crystal & symmetry & system & method & remark & result \\
\hline
SnMgYb & #189 & hole transport & r²SCAN+SOC & The undoped crystal's own electrons and holes change the coefficient by 10 μV/K or more up to 10²¹ per cm³ at 300 K, up to 10²¹ at 600 K and up to 10²¹ at 900 K, and the second set's often at heavier doping and lower temperature too. Those values, of which some even have their sign reversed, hang on the overlap, and on giving electrons and holes the same relaxation time. r2SCAN can close a real gap; The holes are so heavy that they may hop rather than move in bands, which the calculation assumes & Seebeck coefficient (1e+18 cm⁻³ doping, 300 K) -106 uV/K; Seebeck coefficient (1e+19 cm⁻³ doping, 300 K) -106 uV/K; Seebeck coefficient (1e+20 cm⁻³ doping, 300 K) -107 uV/K; Seebeck coefficient (1e+21 cm⁻³ doping, 300 K) -102 uV/K \\
Pt2PdCaO6 & #65 & - & DFT-r2SCAN & - & highest phonon frequency ω_max 694 cm-1; highest Γ-point LO phonon wavenumber 684 cm-1; phonon band center 389 cm-1; θ_D (from mean phonon frequency) 746 K; largest frequency gap in the phonon band structure 0 cm-1; zero-point vibrational energy 72.4 meV per atom \\
hexagonal zinc metatitanate & - & Zn(2p) photoemission peak, reference: zinc, in space group 194 & DFT-r2SCAN & - & binding energy relative to the valence band maximum 1019.27 eV; chemical shift of the core level -2.53 eV; initial-state core-level shift -4.44 eV; screening contribution to the core-level shift 1.91 eV \\
calcium triphosphide & #2 & - & DFT-r2SCAN & - & vibrational free energy at 50 K 47 meV per atom; vibrational free energy at 100 K 45 meV per atom; vibrational free energy at 200 K 32 meV per atom; vibrational free energy at 298 K 11 meV per atom; vibrational free energy at 600 K -96 meV per atom; vibrational free energy at 1000 K -295 meV per atom \\